Calculated properties

r²SCAN run on PdAuSn₂ (P-3m1, no. 164) finished: average volume per atom = 21 Å^3/atom
PBEsol rigid separation run on TiN on 2.1 nm HfO2 and 0.4 nm SiO2, cap plane with 2 Al and 1 Zr, oxygen plane with 3 vacant, contact plane with 4 vacant finished: work of separation (WoS) = 7.73 J/m²
PBE run on KPt₂ (P6/mmm, no. 191) finished: maximum on-site magnetic moment = 0.37 μ_B, μ_0M_s = 0.12 T, unsigned degree of spin polarisation at EF = 48 %, energy gain of the FM state over the most stable alternative spin configuration = -0.1 meV per magnetic atom
Our DFT code (PBEsol) run on SiO2: α-quartz with 1 N and 2 Si added, and 1 O removed, in charge state −1, structure cc70b4 finished: E_rel (start = 0) = -6.14 eV
r²SCAN run on Cu₂ZrGeS₄ (Cm, no. 8) finished: formation energy from the elements = -0.8 eV atom⁻¹
a calculation of effective masses (r²SCAN on HSE06+D3's structure, without spin-orbit coupling) run on BaPb(BO3)2 (R-3) finished: ⟨mh*⟩ = 3.90 m_e, DOS effective mass of electrons mde = 1.10 m_e, electron effective mass in the lightest direction = 0.70 m_e, heaviest principal electron mass = 3.65 m_e, CB to CB+1 separation ΔE at the CBM k-point = 3.75 eV, density of states effective mass of holes mdh = 8.00 m_e
Our DFT code (r²SCAN) run on B-doped Si (10^19.3 cm⁻³) grown at 1200 °C finished: log₁₀(p/cm⁻³) = 19.30, log10 concentration at the solubility limit (at./cm³) = 20.15, chemical-potential supersaturation = -0.333 eV
r²SCAN run on HgTiTe₂ (P6₃/mmc, no. 194), (0001) slab, same orientation, cut at a different position finished: surface energy σ = 0.2 J/m²
r²SCAN run on YWN₃ (R3c, no. 161) finished: formation energy from the elements = -1.2 eV atom⁻¹
VASP (PBEsol with hybrid band edges) run on GaAs:Be (N_Be = 10^20.7 cm⁻³, T_growth = 900 °C, anion share = 0.79) finished: log₁₀(p/cm⁻³) = 20.32, acceptor level above the valence band maximum = 0.0202 eV, log10 concentration at the solubility limit (at./cm³) = 20.25
HSE06 run on MgIr₂Se₄ (Fd-3m, no. 227) finished: theoretical electronic band gap = 1.8 eV
r²SCAN run on CsPt₂P₂ (C2/m, no. 12) finished: net spin moment = 0.0 μB/atom
r²SCAN+rVV10 run on AgSb₂Te₄ (R-3m, no. 166) finished: average volume per atom = 30 Å^3/atom
PBEsol run on YIr₂Si₂ (P4/nmm, no. 129) finished: theoretical density = 10.75 g/cm^3, density of states at the Fermi level = 0.46 per eV per atom
r²SCAN run on Ni₃GaTe₂ (P6₃/mmc, no. 194), (0001) slab, non-spin-polarized finished: vacuum work function = 4.4 eV
r²SCAN run on LuMn2Si2 (I4/mmm), (001) surface finished: r2SCAN molecular adsorption energy of NH₃ = -0.97 eV
VASP (tuned hybrid, single points) run on hole in rutile SnO₂ under strains of +1.1% and −3% finished: carrier self-trapping energy (Est) = 0.261 eV, hopping barrier = 0.362 eV, optical depth of the trap = 1.80 eV
r²SCAN run on KBi₂Te₄ (R-3m, no. 166), (0001) slab finished: surface energy σ = 0.1 J/m²
r²SCAN+rVV10 run on ThRh (Pm-3m, no. 221), (211) slab finished: surface energy σ = 1.1 J/m²
r²SCAN+rVV10 run on CuBeSeI (P-4m2, no. 115), (001) slab finished: semi-local DFT ionization potential (IP) = 5.01 eV, χ (semilocal DFT) = 3.18 eV
ΔSCF r²SCAN with transition dipole from the orbitals run on NV⁻ centre (cap: 3 × Sn) in (−2, −2, +2)%-strained 3C-SiC finished: radiative time constant τR = 50.1 ns
G₀W₀@r²SCAN run on AcAsO₄ (P2₁/c, no. 14), start: r²SCAN finished: minimum direct G0W0 band gap (r2SCAN starting point) = 7.18 eV, r2SCAN-based G0W0 direct–fundamental gap difference = 0.15 eV
Our DFT code (r²SCAN) run on Cu₂O:N (N_N = 10^18.5 cm⁻³, T_growth = 600 °C, anion share = 1) finished: log₁₀(p/cm⁻³) = 19.15, log10 concentration at the solubility limit (at./cm³) = 15.30, chemical-potential supersaturation = 0.555 eV
r²SCAN run on Ca₂OsH₆ (P-3m1, no. 164) finished: formation energy from the elements = -0.6 eV atom⁻¹
r²SCAN run on Lu2ScNi2 (R-3), interstitial H finished: H binding energy (one added atom) = 0.94 eV, relaxation volume of one H interstitial = -1.9 Å3, H-induced change in net cell magnetic moment (one atom added) = 0.00 μ_B
r²SCAN run on ThTe (thorium monotelluride) (Pm-3m, no. 221) finished: net spin moment = 0.0 μB/atom
HSE06 run on Y₂TeS₂ (C2/c, no. 15) finished: theoretical Eg^dir = 2.50 eV
r²SCAN run on CuIn (P6/mmm) finished: net spin moment = 0.0 μB/atom
HSE with spin-orbit coupling, exact exchange interpolated by composition run on Ga₃InAs₄ structure under an imposed strain of +1% finished: lowest X- or L-valley energy relative to the Γ conduction-band minimum = 0.576 eV
r²SCAN run on MgCoGe (P4/nmm, no. 129) (remark: the magnetic order is undecided) finished: net spin moment = 0.0 μB/atom
PBE run on fluorite-type lutetium dihydride (Fm-3m, no. 225) finished: net spin moment = 0.0 μB/atom
r²SCAN-D4 geometry with van der Waals radii run on [Mg(pz)2(SiF₆)] (pz = pyrazine) with an applied strain of −1.5% finished: pore limiting diameter (PLD) = 3.37 Å